First-principles data

Sc2SnO2 (space group I4/mmm) by optPBE-vdW => cell volume per atom 17 Å³/atom